{"formula": "hydroxylated α-cristobalite SiO₂(101) (single silanols, 4.9 OH/nm²)", "case": "reaction O-GaEt2* + N2H4 → O-GaEt(NHNH2)* + C2H6 (co-reactant's ligand exchange; following O-H* + GaEt3 → O-GaEt2* + C2H6; the grafted Ga is bonded to one O and one OH of the surface), 1.63 nm² cell", "xc": "transition-state theory on rev-vdW-DF2//r2SCAN+rVV10", "remark": "r2SCAN+rVV10 missed its lab check on barriers", "log10(k/s⁻¹) from the adsorbed state at 100 °C": -1.0, "log10(k/s⁻¹) from the adsorbed state at 200 °C": 1.9, "log10(k/s⁻¹) from the adsorbed state at 300 °C": 3.8, "log10(k/s⁻¹) from the adsorbed state at 400 °C": 5.2}
{"formula": "H-terminated Ge(111) with one H per top-layer Ge atom", "case": "reaction Ge-H* + AlMe3 → Ge-AlMe2* + CH4 (ligand exchange on a hydrogen-ended surface), 1.25 nm² cell", "xc": "transition-state theory on HSE06-D3(BJ)//r2SCAN+rVV10", "remark": "not checked against measurements", "log10(k/s⁻¹) from the adsorbed state at 300 °C": 4.1, "log10(k/s⁻¹) from the adsorbed state at 400 °C": 5.3}
{"formula": "β-Si₃N₄(0001) with mixed NH₂ (6.0 per nm²) and NH (6.0 per nm²) termination", "case": "reaction N-H* + V(NMe2)4 → N-V(NMe2)3* + HNMe2 (first ligand exchange), 1.50 nm² cell", "xc": "transition-state theory on r2SCAN+rVV10", "remark": "this method missed its lab check on barriers", "log10(k/s⁻¹) from the adsorbed state at 100 °C": -5.3, "log10(k/s⁻¹) from the adsorbed state at 200 °C": -1.6, "log10(k/s⁻¹) from the adsorbed state at 300 °C": 0.8, "log10(k/s⁻¹) from the adsorbed state at 400 °C": 2.6}
{"formula": "bare monoclinic HfO2(-111)", "case": "reaction SiH3(NSi2H6) → SiH3* + NSi2H6* (dissociative adsorption), 1.31 nm² cell", "xc": "transition-state theory on rev-vdW-DF2//r2SCAN+rVV10", "remark": "r2SCAN+rVV10 missed its lab check on barriers; a higher saddle may lie on the way", "log10(k/s⁻¹) from the adsorbed state at 100 °C": 10.8, "log10(k/s⁻¹) from the adsorbed state at 200 °C": 11.4, "log10(k/s⁻¹) from the adsorbed state at 300 °C": 11.7, "log10(k/s⁻¹) from the adsorbed state at 400 °C": 12.0}
{"formula": "Si(100)-(2×1), with one H on each dimer atom", "case": "reaction Si-H* + Al2Me6 → Si-Al2Me5* + CH4 (ligand exchange on a hydrogen-ended surface), 1.18 nm² cell", "xc": "transition-state theory on HSE06-D3(BJ)//r2SCAN+rVV10 with a ωB97M-V cluster correction", "remark": "not checked against measurements", "log10(k/s⁻¹) from the adsorbed state at 100 °C": -12.4, "log10(k/s⁻¹) from the adsorbed state at 200 °C": -7.1, "log10(k/s⁻¹) from the adsorbed state at 300 °C": -3.6, "log10(k/s⁻¹) from the adsorbed state at 400 °C": -1.2}
{"formula": "Ge-terminated Si(001)-(2×1), clean apart from the reaction site, with Ge as the top atomic layer", "case": "reaction SiHCl2* → SiHCl* + Cl* (decomposition of an adsorbed fragment; the group's Cl moves to a surface Ge atom that is three or more bonds from its site, and its Si atom bonds to a surface Ge atom that is two bonds from its site) at the two atoms of one dimer (Ge-SiHCl2 and Ge-H), 2.36 nm² cell", "xc": "transition-state theory on RPBE//r2SCAN+rVV10", "remark": "r2SCAN+rVV10 missed its lab check on barriers; the reference surface relaxed to a lower form", "log10 of the rate constant in s⁻¹ at 400 °C": 5.8, "log10 of the rate constant in s⁻¹ at 600 °C": 7.3, "log10 of the rate constant in s⁻¹ at 800 °C": 8.3, "log10 of the rate constant in s⁻¹ at 1000 °C": 8.9}
{"formula": "hydroxylated α-Al2O3(0001), with 15.3 bridging OH per nm²", "case": "reaction O-TaCl4* + H2O → O-TaCl3(OH)* + HCl (co-reactant's ligand exchange; following O-H* + TaCl5 → O-TaCl4* + HCl; the grafted Ta is bonded to one O and two OH of the surface), 1.37 nm² cell", "xc": "transition-state theory on RPBE//r2SCAN+rVV10", "remark": "r2SCAN+rVV10 missed its lab check on barriers; a higher saddle may lie on the way; a lower path may exist", "log10(k/s⁻¹) from the adsorbed state at 300 °C": 4.2, "log10(k/s⁻¹) from the adsorbed state at 400 °C": 5.4}
{"formula": "fluorinated rutile SnO2(110), with 9.3 F per nm²", "case": "ligand transfer F* + Hhfac → hfac* + HF, which hands hfac to a top Sn atom (originally bonded to 5 O and 1 F), 1.29 nm² cell", "xc": "transition-state theory on rev-vdW-DF2//r2SCAN+rVV10", "remark": "r2SCAN+rVV10 missed its lab check on barriers; a lower path may exist; sensitive to the slab's thickness; the products lie above the transition state", "log10(k/s⁻¹) from the adsorbed state at 150 °C": 1.4, "log10(k/s⁻¹) from the adsorbed state at 250 °C": 3.5, "log10(k/s⁻¹) from the adsorbed state at 350 °C": 4.9}
{"formula": "hydroxylated monoclinic ZrO2(001), with 7.5 bridging OH per nm²", "case": "etch step *Zr + *OH + HF(g) + H2O(g) → *Zr-F + H2O(g) + H2O(g) (HF turning OH into H2O, with H2O as the proton's relay), 1.07 nm² cell", "xc": "transition-state theory on r2SCAN+rVV10", "remark": "not checked against measurements; the barrier may be largely the molecule's release from another site; the products lie above the transition state", "log10(k/s⁻¹) for barrier crossing from the adsorbed state at 25 °C": 4.8, "log10(k/s⁻¹) for barrier crossing from the adsorbed state at 250 °C": 8.4, "log10(k/s⁻¹) for barrier crossing from the adsorbed state at 600 °C": 10.3}